Computed values

formula & symmetry & system & experiment & functional & remark & result \\
\hline
Ni2HgSi & P4/mmm & at 4 GPa & - & PET-OMat-S (machine-learned potential) & without LO-TO splitting & highest phonon wavenumber at q = 0 (without LO–TO splitting) 331 cm-1 \\
Cd4SSe3 & P4/mmm & - & - & r²SCAN & - & ρ_calc 6.646 g/cm³; mean distance to the closest neighbouring atom 2.772 Å; lattice parameter a 3.992 Å; cell length c 11.27 Å; average Cd-site bond length (6 nearest neighbors) 2.821 Å \\
InAlN2 & P3m1 & - & - & PBE & doubtful & average electronic part of the relative permittivity 6.381; static refractive index n(0) averaged over directions 2.526 \\
V2SSe3 & - & 2D form & - & r²SCAN & - & net spin moment 0.3 μB/atom \\
TiSiO4 & P2 & - & - & SevenNet-l3i5 (machine-learned potential) & - & average volume per atom 17 Å3/atom \\
orthorhombic TaRuO4 & Cmmm & - & - & PBEsol & - & calculated band gap 0.0 eV \\
monoclinic Ti8Al4CN3 & P2/m & +3% biaxial strain in the (001) plane, other dimensions held & - & PBE & - & mean distance to the closest neighbouring atom 2.313 Å; shortest N–X distance (X in the first shell) 2.118 Å; d_max from N to its first coordination shell 2.122 Å \\
monoclinic InGaAl2P4 & Pm & +1.5% uniaxial strain along [010] & - & r²SCAN & - & d_max from P to its first coordination shell 2.554 Å; avg. transverse strain ε_T -0.357 % \\
BVO4 & I-4 & - & - & r²SCAN & doubtful & electron effective mass m* 2.71 m_e \\
monoclinic Pt4GeSi3 & P21/m & at 10 GPa & - & PBEsol & - & D(E) averaged from about 0.4 eV below to about 0.4 eV above E_F 0.168 states/eV per atom \\
trigonal Sn2S3Se & P3m1 & - & - & MACE-MPA-0+D3(BJ) (machine-learned potential) & - & E_f -0.5 eV atom⁻¹ \\
tetragonal GaAl2F9 & P4/mmm & - & - & PBEsol & - & c13 36.58 GPa; c33 316.6 GPa; c44 41.81 GPa; VRH Poisson's ratio 0.274; polycrystalline longitudinal elastic wave velocity v_l 8.407 km/s; polycrystalline transverse sound velocity 4.689 km/s \\
rhombohedral InGaMgO4 & R3m & - & - & PET-OMat-S+D3(BJ) (machine-learned potential) & - & average volume per atom 12 Å3/atom \\
monoclinic HfTiNb2N4 & P2/m & -1.5% biaxial strain in the (001) plane & - & r²SCAN & - & d_max from Hf to its first coordination shell 2.169 Å; strain along the (001) plane normal 1.432 % \\
orthorhombic MgSn2ZnO4 & Imm2 & at 3 GPa & - & rev-vdW-DF2 & - & calculated band gap 1.4 eV \\
rhombohedral InFe3O6 & R3 & -1.5% biaxial strain in the (0001) plane & - & PBEsol & - & lattice parameter a 5.057 Å; cell length c 14.05 Å; ρ_calc 6.057 g/cm³; mean distance to the closest neighbouring atom 1.938 Å; shortest Fe–X distance (X in the first shell) 1.916 Å; d_max from Fe to its first coordination shell 2.116 Å \\
CuAl & Pm-3m & on the lattice of NiAl & unstrained CuAl (body-centred orthorhombic): Young's modulus 138 GPa & r²SCAN & - & D(E) averaged from about 0.2 eV below to about 0.2 eV above E_F 0.255 states/eV per atom; mean carrier speed at the Fermi energy 9.036 10⁵ m/s; VRH shear modulus G 36.34 GPa; VRH-averaged elastic modulus E 102.8 GPa; c11 205.8 GPa; c12 199.1 GPa \\
monoclinic MgZn2O3 & C2/m & C2/m order with 50% unlike pairs & - & MACE-MPA-0 (machine-learned potential) & - & E_f -1.9 eV atom⁻¹ \\
trigonal SbB5N6 & P3m1 & - & - & PBEsol & - & D(E) averaged from about 0.4 eV below to about 0.4 eV above E_F 0.138 states/eV per atom \\
cubic Pb2HfTiO6 & Fm-3m & - & - & PBEsol & - & m_h* (harmonic average over directions) 0.436 m_e \\
orthorhombic RuCoNi2Si8 & Cmmm & +2.25% biaxial strain in the (001) plane, other dimensions held & - & r²SCAN & - & D(E) averaged from about 0.4 eV below to about 0.4 eV above E_F 0.261 states/eV per atom; strain energy 16.13 meV atom⁻¹; avg. in-plane stress (+ = tension) 8.173 GPa \\
cuprite cuprous oxide & - & +2.4% biaxial strain in the (111) plane, other dimensions held & - & PBEsol & - & mean distance to the closest neighbouring atom 1.868 Å; shortest O–X distance (X in the first shell) 1.866 Å; d_max from O to its first coordination shell 1.871 Å \\
TiSeTe & P-6m2 & - & - & PBE+D3(BJ) & - & D(E) averaged from about 0.2 eV below to about 0.2 eV above E_F 0.637 states/eV per atom \\
tetragonal Cu2NF & P-4m2 & - & - & PET-MAD-S 1.6 (machine-learned potential) & - & average volume per atom 11 Å3/atom \\